{"formula": "bare bixbyite In2O3(111)", "case": "recoil ejection of O from the surface, kick along the outward normal to the O atom, which has 4 O-In bonds to the surface and lies 1.36 Å below the highest atom, 1.78 nm² cell at 0 K, one trajectory after a recoil of 7.58 eV", "xc": "r2SCAN molecular dynamics", "oxygen height increase Δh at 5.68 fs [angstrom]": 0.54, "oxygen height increase Δh at 11.63 fs [angstrom]": 1.08, "oxygen height increase Δh at 17.13 fs [angstrom]": 1.52, "oxygen height increase Δh at 25.12 fs [angstrom]": 2.04, "oxygen height increase Δh at 35.67 fs [angstrom]": 2.56, "oxygen height increase Δh at 48.65 fs [angstrom]": 3.06}